| compound | system | functional | remark | segregation energy from a substitutional site in bulk Mo (negative if bound) [eV] |
|---|---|---|---|---|
| Zr at the Σ3 (112)[1-10] symmetric tilt grain boundary in bcc Mo | substituting on the most compressed Mo site, one solute atom per 0.73 nm² | r²SCAN | this method missed its lab check | 0.12 |